{"formula": "Cu solute atom in the Σ7 (321)/[-111] symmetric tilt GB in face-centred cubic Al", "case": "1.19 nm² per solute atom", "xc": "RPBE", "remark": "the same calculation in r2SCAN missed its lab check", "segregation energy from a substitutional site in bulk Al (negative if bound) (most stable site) [eV]": -0.35}